Computed values

formula & symmetry & case & theory & result \\
\hline
AlPtZr & P-62m & - & DFT (LDA) & density of electronic states g(E) within roughly 0.2 eV on either side of the Fermi level 0.452 states/eV per atom \\
SnCdS$_{2}$ & P4/mmm & lattice fixed to that of CdPbS$_{2}$ & DFT-PBEsol & density of electronic states g(E) within roughly 0.2 eV on either side of the Fermi level 0.190 states/eV per atom; ⟨v$_{F}$⟩ 6.577 10⁵ m/s \\